DFT results

Within ωB97M-V//ωB97X-D3(BJ), gaseous CoF(iPr-amd) (name: (N,N'-diisopropylacetamidinato)fluorocobalt) is found to have a negative-ion energy change on relaxing from the neutral's geometry of -0.37 eV. Within ωB97M-V//ωB97X-D3(BJ), gaseous MoCl5(NiPr2) (name: pentachloro(diisopropylamido)molybdenum) (remark: spin-contaminated) is found to have a negative-ion energy change on relaxing from the neutral's geometry of -0.53 eV.